Calculated properties

[transition-state theory on r2SCAN+rVV10] dried a-SiO₂ with strained, exposed Si sites and 1.4 free OH/nm², reaction O-[C3H9Si]* + HfCl4 → O-HfCl3* + [C3H9Si]Cl at a full inhibitor layer of (dimethylamino)trimethylsilane (bound by SiMe3(NMe2) → SiC3H9* + C2H6N*; 0.7 per nm²), 1.45 nm² periodic slab, gas held at 10 Pa (remark: not checked against measurements; one patch of a glass that a learned potential made; the slab has a lower form; with estimated vibrations): log10 of the prefactor of the reaction from the adsorbed state in s⁻¹ at 250 °C = 13.1, lg(k/s⁻¹) for the reaction starting from the adsorbed state, 250 °C = -8.4
[transition-state theory on rev-vdW-DF2//r2SCAN+rVV10] pristine NiSi(010) in the Pnma setting, where b is the smallest lattice parameter, reaction Ru(tmm)(CO)3 → Ru(tmm)(CO)2* + CO* (Ru(tmm)(CO)3 = tricarbonyl(trimethylenemethane)ruthenium) at a full inhibitor layer of aniline (bound by aniline → C6H6N* + H*; 2.7 per nm²), less one molecule per cell,, 1.13 nm² periodic slab, gas held at 10 Pa (remark: not checked against measurements; from a constrained structure, not a true saddle; the slab has a lower form; the top may be a constrained point on the way into the layer; with estimated vibrations): lg(k/s⁻¹) for the reaction starting from the adsorbed state, 250 °C = 2.9, log10 kr (reverse reaction, kr in s⁻¹) at 250 °C = 0.8, log10 of the site-normalized forward reaction rate in s⁻¹ at 250 °C, treating the reaction as irreversible = -4.1
[transition-state theory on optB88-vdW//r2SCAN+rVV10] AlN(0001) with 0.75 ML NH₂ and 0.25 ML NH₃ on the surface Al atoms, after the reaction N-H* + MoO₂Br₂ → N-MoO₂Br* + HBr, reaction MoO2Br* + H2 → MoHOBr(OH)*, 1.00 nm² periodic slab, gas held at 10 Pa (remark: not checked against measurements; the adsorbed and transition states count from slightly different forms of the surface; the polar slab has an unscreened field; the precursor's own reaction is doubtful; the reference surface relaxed to a lower form; with estimated vibrations): lg(k/s⁻¹) for the reaction starting from the adsorbed state, 250 °C = -3.9
[r2SCAN+rVV10] pristine (100) surface of TiN, reaction [C6H6N]* + Si2Cl6 → Cl* + [C6H6N]Si(SiCl3)Cl2 at a full inhibitor layer of aniline (bound by aniline → C6H6N* + ½ H2; 4.5 per nm²), A = 1.78 nm² per cell: Bader atomic charge of the Ti atom taking part in the reaction, at the transition state = 1.88 e, Bader atomic charge of the N atom taking part in the reaction, at the transition state = -1.28 e, Bader atomic charge of the Si atom taking part in the reaction, at the transition state = 2.21 e, Bader atomic charge of the Cl atom taking part in the reaction, at the transition state = -0.76 e